First-principles data

## aqueous cleavage of the Si-O bond of SiF-O at a corner of the cube Si8O12, whose other corners bear H (a cluster model of SiO2) by OH⁻, with 3 extra explicit water molecules and 1 M etchant, via an associative route
B3LYP-D4/C-PCM results
remark: this method missed its lab check
Gibbs free energy increase at 25 °C between the two points that define the ωB97M-V barrier: 47.9 kJ mol⁻¹

## single Bi atom adsorbed on monolayer MoSe2
transition-state theory on PBEsol with r²SCAN+rVV10's prefactor results
remark: the same calculation in r2SCAN+rVV10 missed its lab check on barriers; a closer site of lower spin may have been missed; only a scale, as the barrier is under 3 kT
single-path hopping rate in the most favorable direction at 25 °C: 4.3e+10 s⁻¹
single-path hopping rate in the most favorable direction at 100 °C: 6.9e+10 s⁻¹
single-path hopping rate in the most favorable direction at 250 °C: 1.2e+11 s⁻¹
single-path hopping rate in the most favorable direction at 400 °C: 1.6e+11 s⁻¹